Computed values

[PBE0-D3(BJ)//ωB97X-D3(BJ)] gas-phase reaction Hf(MeCp)2(CH3)2 + Si(OH)2(OSiH3)2 → Hf(OSi(OH)(OSiH3)2)(MeCp)2(CH3) + CH4, second reactant: a molecular model of a geminal silanol; surface modeled: silica (remark: not checked against measurements): heat of reaction ΔH at 298 K = -211.9 kJ mol⁻¹
[PW6B95-D3(BJ)//ωB97X-D3(BJ)] vapor-phase oxidative addition (OA) step Ir(CH₂CHCH₂)(CO)₃ + NH₃ → IrH(CH₂CHCH₂)(NH₂)(CO)₃ (remark: the same calculation in ωB97M-V missed its lab check on transition metals' reaction enthalpies): heat of reaction ΔH at 298 K = 92.2 kJ mol⁻¹
[CCSD(T)//ωB97X-D3(BJ)] vapor-phase ligand metathesis of SiH₂ClCH₃ with Al(CH₃)₃ giving SiH₂(CH₃)₂ and Al(CH₃)₂Cl (remark: not checked against measurements): heat of reaction ΔH at 298 K = -75.3 kJ mol⁻¹
[PBE0-D3(BJ)//ωB97X-D3(BJ)] insertion reaction Pt(CH₃)₂(CO)₂ + SiCl₂ → Pt(SiCl₂CH₃)(CH₃)(CO)₂ in the gas phase (remark: the same calculation in ωB97M-V missed its lab check on transition metals' reaction enthalpies): heat of reaction ΔH at 298 K = -257.6 kJ mol⁻¹
[ωB97M-V//ωB97X-D3(BJ)] bimolecular gas-phase abstraction step O + AlH(CH₃)₂ → AlH(CH₂)(CH₃) + OH: heat of reaction ΔH at 298 K = -19.3 kJ mol⁻¹, ΔG_rxn (100 °C, 1 bar) = -26.9 kJ mol⁻¹, ΔG_rxn (200 °C, 1 bar) = -29.6 kJ mol⁻¹, ΔG_rxn (300 °C, 1 bar) = -32.4 kJ mol⁻¹, ΔG_rxn (400 °C, 1 bar) = -35.3 kJ mol⁻¹
[ωB97M-V//ωB97X-D3(BJ)] gas-phase abstraction Cu(P(CH3)3)Cp + OH → Cu(P(CH2)(CH3)2)Cp + H2O (remark: this method missed its lab check on transition metals' reaction enthalpies): heat of reaction ΔH at 298 K = -68.0 kJ mol⁻¹, ΔG_rxn (100 °C, 1 bar) = -75.6 kJ mol⁻¹, ΔG_rxn (200 °C, 1 bar) = -77.8 kJ mol⁻¹, ΔG_rxn (300 °C, 1 bar) = -80.0 kJ mol⁻¹, ΔG_rxn (400 °C, 1 bar) = -82.2 kJ mol⁻¹
[PW6B95-D3(BJ)//ωB97X-D3(BJ)] homogeneous gas-phase protolytic reaction between Ta(CH₃)₃Cl₂ and PH₃ producing Ta(CH₃)₃(PH₂)Cl and HCl (remark: the same calculation in ωB97M-V missed its lab check on transition metals' reaction enthalpies): heat of reaction ΔH at 298 K = 145.0 kJ mol⁻¹
[r²SCAN-D4//ωB97X-D3(BJ)] homogeneous gas-phase protolytic reaction between SnCl₃F and HF producing SnCl₂F₂ and HCl: heat of reaction ΔH at 298 K = 27.6 kJ mol⁻¹